Calculations on orthorhombic Sc8MnFeCu6 (space group Fmmm) with r2SCAN yield a mean distance from Mn to its 8 nearest neighbours of 2.848 Å.